Calculated properties

Q: What does r2SCAN meta-GGA give for La incorporated on the Y sublattice (La_Y) in YPd5Te (P4/mmm) (1 in 4)?
A: The density of states within about 0.4 eV of the Fermi level is 0.352 states/eV per atom.

Task: estimate the DFT-LDA result for CaNiCuSi2 (I-4m2).
Answer: density of states within about 0.4 eV of the Fermi level 0.480 states/eV per atom

Task: estimate the DFT (PBEsol) result for SrPd3Ga (P4/nmm).
Answer: density of states within about 0.4 eV of the Fermi level 0.368 states/eV per atom

Q: What does HSE06 hybrid DFT give for Y8Cu5AuZn2 (I4/mmm)?
A: The density of states within about 0.4 eV of the Fermi level is 0.548 states/eV per atom.

Task: estimate the HSE06 hybrid DFT result for a neutral In vacancy in Ni3InSn2 (P6/mmm) (36-atom cell).
Answer: density of states within about 0.4 eV of the Fermi level 0.352 states/eV per atom

As measured, MnPt3 (Pm-3m) has an ordered moment of 3.6 μB (Cu3Au type, for Mn, 77 K, neutron diffraction and magnetization).
Task: estimate the r2SCAN meta-GGA result for L12 MnPt3 (Pm-3m).
Answer: density of states within about 0.4 eV of the Fermi level 0.683 states/eV per atom, spin polarisation near the Fermi level 11.26 % and largest spin moment on one atom 4.120 μB

Q: What does DFT-LDA give for Br incorporated on the Te sublattice (Br_Te) (site 1 of 2) in Y8Bi3SbTe4 (R-3m) (1 in 8)?
A: The density of states within about 0.4 eV of the Fermi level is 0.462 states/eV per atom.

Task: estimate the LAK result for G-phase MnAl12.
Answer: density of states within about 0.4 eV of the Fermi level 0.250 states/eV per atom

Q: What does r2SCAN meta-GGA give for IrCu3 (P63/mmc)?
A: The density of states within about 0.4 eV of the Fermi level is 0.854 states/eV per atom.

Task: estimate the MS-PBEl result for Ta2MoAlN2 (P4/nmm).
Answer: density of states within about 0.4 eV of the Fermi level 0.301 states/eV per atom

Task: estimate the r2SCAN meta-GGA result for Zn incorporated on the Cu sublattice (Zn_Cu) in AgCu (R-3m) (1 in 16).
Answer: density of states within about 0.4 eV of the Fermi level 0.288 states/eV per atom

Q: What does HSE06 hybrid DFT give for a neutral Pt vacancy in Pt2AuCu5 (I4/mmm) (32-atom cell)?
A: The density of states within about 0.4 eV of the Fermi level is 0.238 states/eV per atom.